Simulation summary

Formula  Symmetry  Case  Theory  Remark  ΔH_f [eV per atom]
ZrSeS  P2/m  -  vdW-DF3-opt1  -  -1.55
NiAs-type IrSn  -  -  PET-OMat-S (machine-learned potential)  -  -0.23
MoSe₂F  R-3m  -  DFT-HSE06  doubtful: it includes the strain energy of another functional's geometry  -0.45
Nb₂Fe  I4/mmm  -  DFT (LDA)  -  -0.01
Ir₂In₃  P-3m1  -  DFT-PBEsol  -  -0.11
Pt₂B  P4/mmm  -  DFT-r2SCAN  -  -0.11
ordered Mo₀.₅W₀.₅Al₅  P321  SL with (m, n) = (2, 2)  mBEEF  -  -0.23
NiAs-type SnCu  P6₃/mmc  -  DFT-PBEsol  -  -0.07
Nb₃Si  Pmmn  -  MS-PBEl  -  -0.19
Sc₄Hf₂TlIn  P4/mmm  SL with (m, n) = (2, 2)  DFT-PBEsol  -  -0.22
Cu₂AlInBr₈  C2  SL with (m, n) = (2, 2)  DFT-PBEsol  -  -0.86
Nb₂CrIr  P4/mmm  -  r2SCAN-L  doubtful: it includes the strain energy of another functional's geometry  -0.23
Hf₃Zr₃MnInBi  P3  SL with (m, n) = (2, 2)  DFT-r2SCAN  -  -0.20
Hf₂NiCu₃AlGa  P3m1  SL with (m, n) = (1, 1)  DFT-PBEsol  -  -0.41
CrRh₃Zn₂  P4/mmm  -  SCAN+rVV10  doubtful: it includes the strain energy of another functional's geometry  -0.32
Ag₂CuNi  Cmmm  SL with (m, n) = (1, 1)  WC  -  0.15